HSE06 on r2SCAN+rVV10 geometries predicts that Pca2₁ Hf0.5Zr0.5O2 with 6.25% Sr on cation sites, compensated by vacancies on 3.12% of O sites ((001)-oriented film at 0% epitaxial strain, biaxial, one Hf15Zr15Sr2O62 special quasirandom structure, uniform switching through the Pbcm phase, oxygen ions passing through the cation planes) (remark: not checked against measurements) has a transition-state energy for polarization switching, relative to the initial polar state of 155.7 meV per formula unit.